First-principles data

compound; space group; case; theory; remark; result
In7NP6; No. 160; -; MACE-MPA-0 (machine-learned potential); -; "elastic constant C44 24.68 GPa; Poisson's ratio (Hill average) 0.324; Vickers hardness (empirical estimate) 4.243 GPa; longitudinal speed of sound in a polycrystal 4.764 km/s; transverse speed of sound in a polycrystal 2.433 km/s; elastic Debye temperature 277.3 K"
BaMg2Si2O7; No. 15; +2% strain along [100], no Poisson relaxation; r²SCAN; -; "hole mass (harmonic mean over directions) 5.224 m_e; energy relative to the unstrained cell 1.473 meV/atom; uniaxial stress, positive in tension 1.719 GPa"
RbKSrCr2O8; No. 160; -; HLE16; doubtful; hole mass (harmonic mean over directions) 4.157 m_e
Zr3Pt2NiSi3; P3m1; on the lattice of Ti3Pt2NiSi3; GGA-PBEsol; -; "hole mass (harmonic mean over directions) 1.369 m_e; shear modulus (Hill average) 88.65 GPa; Young's modulus (Hill average) 239.6 GPa; elastic constant C11 383.2 GPa; elastic constant C12 212.8 GPa"
TaTi2Se6; No. 12; -; optB86b-vdW; -; density of states within about 0.2 eV of the Fermi level 0.445 states/eV per atom
BaLa5Te8; No. 82; -; HSE; -; energy of formation -1.87 eV/atom
Zr5Cu3; No. 123; -; AM05; -; density of states within about 0.2 eV of the Fermi level 0.814 states/eV per atom
Ti3Pt2NiSi3; P3m1; +1% uniaxial strain along [11-20]; HSE; -; theoretical smallest direct gap 1.813 eV